Formula & Space group & Functional & Result \\
\hline
TiNi$_{2}$Te$_{3}$ & P2$_{1}$/m, #11 & r2SCAN+D3(BJ) & average distance from Ti to its 10 nearest neighbors 2.781 Å \\
Hf$_{2}$TiWNi$_{2}$Si$_{6}$ & Cm, #8 & r²SCAN & average distance from Ti to its 10 nearest neighbors 2.606 Å; average distance from W to its 10 nearest neighbors 2.597 Å \\
Cu$_{4}$TiSiSe$_{2}$Te$_{4}$ & Cm, #8 & r²SCAN & average distance from Ti to its 10 nearest neighbors 3.308 Å; average distance from Si to its 10 nearest neighbors 3.198 Å \\